| formula | system | functional | remark | ΔrH(298 K) [eV] |
|---|---|---|---|---|
| reaction 2 Co(EtCp)2(g) + SiHCl3(g) → Co2Si(s) + 11/3 cyclo[C(CHCH3)CHCHCHCH](g) + 7/6 C2H4(g) + 3 HCl(g) | - | ωB97M-V with measured sublimation enthalpies and rev-vdW-DF2's formation energy of the solid | this method missed its lab check | 4.13 |
| reaction W((CH3)3CN)2(N(CH3)2)2(g) + 5 chd(g) → W(s) + 5 cyclo[CH2CH2CH2CH2CHCH](g) + 2 CH3C(CH2)CH3(g) + 4 HCN(g) | chd: 1,3-cyclohexadiene | ωB97M-V with measured sublimation enthalpies | this method missed its lab check | 0.73 |
| reaction Cu(hfac)(vtms)(g) + 7 (CH3)2NNH2(g) → Cu(s) + vtms(g) + 7 CH3NCH2(g) + 3 HCN(g) + 2 CO(g) + 13/2 H2(g) + 2 N2(g) + 6 HF(g) | hfac: hexafluoroacetylacetonate, vtms: vinyltrimethylsilane, SiC5H12 | ωB97M-V with measured sublimation enthalpies | this method missed its lab check | 2.96 |
| the reaction Ni(EtCp)2(g) + 2 SiH3N(CH3)2(g) → NiSi2(s) + 2 cyclo[C(CHCH3)CHCHCHCH](g) + 2 HN(CH3)2(g) + 3 H2(g) | - | ωB97M-V with measured sublimation enthalpies and rev-vdW-DF2's formation energy of the solid | this method missed its lab check | 0.90 |
| reaction Ir(cod)Cp(g) + 67/2 H2O2(g) → Ir(s) + 12 CO2(g) + CO(g) + 42 H2O(g) | cod: 1,5-cyclooctadiene | CCSD(T) with measured sublimation enthalpies | - | -110.65 |
| reaction 2 NiCp2(g) + 3 Al(C2H5)3(g) → Ni2Al3(s) + 4 CpH(g) + 9 C2H4(g) + 5/2 H2(g) | - | ωB97M(2) with measured sublimation enthalpies and rev-vdW-DF2's formation energy of the solid | the same calculation in ωB97M-V missed its lab check | 4.78 |
| the reaction 11/2 Al(N(CH3)2)3(g) + Ni(CH2CHCH2)Cp(g) → NiAl3(s) + 5/2 AlCp(g) + 12 CH3NCH2(g) + 9/2 HCN(g) + 16 H2(g) | - | ωB97M(2) with measured sublimation enthalpies and rev-vdW-DF2's formation energy of the solid | the same calculation in ωB97M-V missed its lab check | 27.91 |
| reaction Ni(tmeda)Cl2(g) + 1/5 (CH3)3CNH2(g) → Ni(s) + 4/5 tmeda(g) + 7/10 C2H4(g) + 3/5 HCN(g) + 2 HCl(g) | tmeda: tetramethylethylenediamine | ωB97M-V with measured sublimation enthalpies | this method missed its lab check | 2.75 |
| reaction TiBr4(g) + 8 SiH2I2(g) → TiSi2(s) + 4 SiI4(g) + 2 SiBr2(g) + 8 H2(g) | - | ωB97M-V with measured sublimation enthalpies and rev-vdW-DF2's formation energy of the solid | this method missed its lab check | 1.68 |
| the reaction Rh(acac)(cod)(g) + 67/4 O2(g) → Rh(s) + 13 CO2(g) + 19/2 H2O(g) | acac: acetylacetonate, cod: 1,5-cyclooctadiene | ωB97M(2) with measured sublimation enthalpies | the same calculation in ωB97M-V missed its lab check | -72.42 |
| the reaction Pt(CH2CHCH2)2(g) + SiH3N(CH3)2(g) → PtSi(s) + 2 CH3CHCH2(g) + CH3NCH2(g) + H2(g) | - | CCSD(T) with measured sublimation enthalpies and rev-vdW-DF2's formation energy of the solid | - | -2.18 |
| reaction Mo(C6H6)2(g) + 8 SiHCl3(g) → MoSi2(s) + 2 C6H6(g) + 6 SiCl4(g) + 4 H2(g) | - | ωB97M-V with measured sublimation enthalpies and rev-vdW-DF2's formation energy of the solid | this method missed its lab check | -3.58 |